First-principles data

TiW2S8 in P-3m1 by MS0 → harmonic mean of the directional hole effective masses 0.757 m_0
Cu3ClI2 in Imm2 by TASK → conduction-band effective mass 0.26 m_0
PbGe3 in P-4m2, -1% biaxial strain in the (110) plane by DFT-PBEsol → calculated VBM–CBM gap 0.00 eV
MgZn5STe3Se2 in Pm by DFT-PBEsol → V/N 25.1 Å³/atom
Au4Ag in I4/m by DFT-r2SCAN → enthalpy of formation -0.05 eV per atom
SrYF5 in P4/mmm by DFT-r2SCAN → calculated smallest direct gap 7.073 eV
Mg2Pb2SSe3 in P3m1 by DFT-PBEsol → conduction-band effective mass 0.65 m_0
Hf2TiVO8 in Pmm2 by DFT-r2SCAN → distance from hafnium to the furthest atom in its first coordination sphere 2.191 Å